pristine Al(111), surface Al atom (bonded to 6 Al, and to Cl of the adsorbate; 0.3 Å above the adsorbate-free surface's top heavy atom) beside the adsorbed product of the step SiH2Cl* → SiH2* + Cl* (earlier: SiH2Cl2 dissociates at its bond to Cl), adsorbed at a surface density of 0.91 × 10¹⁴ per cm²
functional: r2SCAN ΔSCF on r2SCAN+rVV10 geometries
remark: its lab check passed, but had no case like this; the product may have lower forms
core-level Al 2p3/2 binding energy (from the Fermi level, calibrated to one measured line): 72.98 eV
core-level Al 2p3/2 binding-energy shift (relative to the substrate's own line): 0.33 eV
initial-state part of the Al 2p3/2 shift (relative to the substrate's own line): 0.25 eV
final-state (screening) part of the Al 2p3/2 shift (relative to the substrate's own line): 0.08 eV

α-Al2O3 (0001) (hydroxylated, bridging OH: 15.3 nm⁻²), Al atom (in AlBr2; bonded to 2 Br, and to 3 O of the surface) of the adsorbed product of the step O-H* + AlBr3 → O-AlBr2* + HBr, adsorbed at a surface density of 0.73 × 10¹⁴ per cm²
functional: HSE06 ΔSCF on r2SCAN+rVV10 geometries
remark: its lab check passed, but had no case like this; its calibration, in a metal, may not carry over; the product may have lower forms
core-level Al 2p3/2 binding energy (from the vacuum level of the adsorbate-free surface, calibrated to one measured line): 78.58 eV

bare AlN(10-10), surface Al atom (bonded to 3 N, and to Si of the adsorbate; 0.1 Å above the adsorbate-free surface's top heavy atom) beside the adsorbed product of the step Si2Cl6 → SiCl3* + SiCl3* (SiCl3 = trichlorosilyl), coverage 1.08 per nm²
functional: PBEsol ΔSCF on r2SCAN+rVV10 geometries
remark: its lab check passed, but had no case like this; its calibration, in a metal, may not carry over; the product may have lower forms
core-level Al 2p3/2 binding energy (from the vacuum level of the adsorbate-free surface, calibrated to one measured line): 78.69 eV

amorphous Si3N4 with 4.3 F and 4.3 NH per nm², Al atom (bonded to 3 C, and to N of the surface) of intact adsorbed AlMe3, coverage 0.86 per nm²
functional: HSE06 ΔSCF on r2SCAN+rVV10 geometries
remark: its lab check passed, but had no case like this; one small patch, and a learned potential made the glass; the surface is metastable, as it has a lower form; its calibration, in a metal, may not carry over
core-level Al 2p3/2 binding energy (from the vacuum level of the adsorbate-free surface, calibrated to one measured line): 76.69 eV

bare monoclinic HfO2(001), Al atom (in AlCl2; bonded to 2 Cl, and to 2 O of the surface) of reacted AlCl3 (split into AlCl2 (on Hf and O) and Cl (on Hf)), coverage 0.95 per nm²
functional: HSE06 ΔSCF on r2SCAN+rVV10 geometries
remark: its lab check passed, but had no case like this; the surface is metastable, as it has a lower form; its calibration, in a metal, may not carry over; other products may be lower
core-level Al 2p3/2 binding energy (from the vacuum level of the adsorbate-free surface, calibrated to one measured line): 79.41 eV